Task: estimate the OFR2 result for neutral Va<sub>P</sub> (next to 3 Cu) in hexagonal AuCa<sub>2</sub>CuP<sub>2</sub> in P-6m2 (periodic cell with 24 atoms).
Answer: density of states within about 0.4 eV of the Fermi level 0.300 states/eV per atom

Task: estimate the r²SCAN+D3(BJ) result for the (010) surface of monoclinic AgFO in C2/m (4.8 Å thick layer).
Answer: ionization potential 5.72 eV

Task: estimate the PBEsol+DMFT result for a (010) slab of Co<sub>6</sub>HfZn<sub>5</sub> (roughly 12 Å in thickness, corresponding to a {110} face of the cubic parent).
Answer: largest lasting moment of a d shell in the paramagnet 0.530 μB, largest instantaneous moment of a d shell 1.429 μB and mass enhancement of the quasiparticles 1.803

Q: What does DFT-r2SCAN give for the (11-20) surface of rhombohedral CdPb<sub>2</sub>Se<sub>4</sub>Sn in R3m (6.3 Å thick layer)?
A: The theoretical band gap is 0.34 eV.

Q: What does vdW-DF-cx give for neutral Va<sub>Se</sub> (3-fold site) in rhombohedral Sb<sub>10</sub>Se<sub>3</sub> in R-3m (52-atom cell, Sb-rich growth conditions) (remark: doubtful: it includes the strain energy of another functional's geometry)?
A: The defect formation energy is 1.62 eV.

Task: estimate the PET-MAD-S 1.6 (machine-learned potential) result for Ta3Pd2 in I4/mmm.
Answer: bulk modulus 177 GPa

Q: What does DFT (LDA) give for the (010) surface of VLiRb2S4 in #70 (9.8 Å thick layer)?
A: The ionization potential is 4.94 eV.

Q: What does rVV10 give for 2H-S<sub>2</sub>Ta in P6<sub>3</sub>/mmc?
A: The lattice constant a is 3.362 Å and the lattice constant c is 12.15 Å.
Experiment gives it a = 3.31, c = 12.07 Å (2H).

Q: What does SevenNet-0 (machine-learned potential) give for neutral Se<sub>S</sub> (site 1 of 2) in orthorhombic Cd<sub>2</sub>S<sub>3</sub>SeZn<sub>2</sub> in Amm2 (32-atom cell, chemical potentials of the pure elements)?
A: The defect formation energy is 0.12 eV.

Task: estimate the optB88-vdW result for neutral Va<sub>Ta</sub> (site 2 of 2) in monoclinic Hf<sub>2</sub>Se<sub>7</sub>Ta<sub>2</sub>Te in Pm (periodic cell with 24 atoms).
Answer: density of states within about 0.4 eV of the Fermi level 0.339 states/eV per atom

Task: estimate the DFT-r2SCAN result for Cd substituting for Al in AlSnO3 in P-31m (1 in 6).
Answer: net spin moment of the cell 1 μB and largest spin moment on one atom 0.133 μB

Q: What does r²SCAN+rVV10 give for Pb<sub>V</sub> in monoclinic NbO<sub>4</sub>V in C2/c (sublattice concentration 1/4)?
A: The theoretical widest gap near the Fermi level is 0.721 eV and the theoretical gap between filled and empty levels is 0.000 eV.